Task: estimate the r²SCAN result for Be2Si2As3P (C2).
Answer: bulk modulus 88 GPa

Task: estimate the r²SCAN result for PdCu5Al2 (Pbam).
Answer: shear modulus 50 GPa and Young's modulus 136 GPa

Q: What does r²SCAN give for LuTiTaO6 (P21/c)?
A: The shear modulus is 79 GPa and the Young's modulus is 205 GPa.

Task: estimate the r²SCAN result for Ca2ZrF8 (P-421c).
Answer: shear modulus 30 GPa and Young's modulus 77 GPa

Task: estimate the r²SCAN result for Sr4ZrO6 (R-3c).
Answer: volume 16 Å³/atom

Q: What does r²SCAN give for the (011) surface of NaInSn2 (P212121)?
A: The surface energy is 0.5 J/m2.

Q: What does Meep, on r2SCAN with the gap of HSE06 give for ZrVF6 (Fm-3m)?
A: The wire-grid extinction ratio at 365 nm is 9.2 dB and the wire-grid transmittance at 365 nm is 71 %.

Task: estimate the r²SCAN result for MoRu3 (P63/mmc).
Answer: spin polarisation of the current, negative for the minority spin 0.00 %, lowest plasma frequency of any direction 4.99 eV, highest plasma frequency of any direction 6.80 eV, resistivity times mean free path 6.9 10⁻¹⁶ Ω m², resistivity times mean free path, along the best axis 4.7 10⁻¹⁶ Ω m² and resistivity times mean free path, along the worst axis 9.1 10⁻¹⁶ Ω m²

Task: estimate the r2SCAN+rVV10 result for a (120)-oriented surface of Ag3CuCl4 (Pmn21) (remark: perhaps lowered by a distortion).
Answer: surface energy 0.2 J/m2

Q: What does r²SCAN give for Hf3Pd4 (R-3)?
A: The net moment is 0.0 μB/atom.

Task: estimate the phonons alone in r2SCAN, at 300 K result for Nd5Th3P8 (R-3m).
Answer: mean free path of electrons at 300 K in r2SCAN 12.7 nm

Q: What does r²SCAN give for YMoN3 (C2/c)?
A: The density-of-states mass of the electrons is 2.80 mₑ, the density-of-states mass of the holes is 1.41 mₑ, the electrons' least distance to the next band, among the states near their edge is 0.00 eV, the electron mass in the lightest direction is 1.06 mₑ, the electron mass in the heaviest direction is 3.56 mₑ and the distance from the electrons' edge to the other spin's is 0.00 eV.